Calculated properties

Mo_Al at the Σ3 (112)[11̄0] STGB in CsCl-type IrAl, Al-site substitution at the loosest site, GB area per solute 0.88 nm²; r2SCAN (remark: not checked against measurements); bulk-to-segregation-site energy difference for the solute, substitutional in bulk IrAl as reference (negative = exothermic segregation) -0.88 eV